Simulation summary

Calculations on a 2D form of rhombohedral ordered AlTe0.5Se0.5 (R3m) (2 layers thick) with LDA+SOC (remark: doubtful) yield an ionization potential (IP) of 5.26 eV.

With DFT (r2SCAN), we obtain for the point defect I_Te (site 1 of 4) in triclinic Sb4SeSTe4 (P1) (site fraction 1/12) a substitution energy of 0.10 eV.